Within DFT-r2SCAN, NaK₂I₂Br [Immm] (remark: doubtful: the cell and its end members may not have kept one structure) is found to have a ΔH_mix relative to K₂NaI₃ (Immm) and K₂NaBr₃ (Immm) of 7.393 meV per atom.